DFT results

Calculations on cubic Mg4SnGeO8 (F-43m, #216) with r2SCAN (remark: doubtful) yield a reciprocal of the direction-averaged inverse hole effective mass of 0.907 m_e. Calculations on monoclinic SrAg2GeS2Se2 (C2, #5) with r2SCAN yield a reciprocal of the direction-averaged inverse hole effective mass of 0.392 m_e. With mTASK, we obtain for RbBeAs (P-6m2) (remark: doubtful) a reciprocal of the direction-averaged inverse hole effective mass of 0.360 m_e. With HSE06, we obtain for triclinic CsSnGaF6 (P1, #1) (remark: doubtful) a reciprocal of the direction-averaged inverse hole effective mass of 2.479 m_e.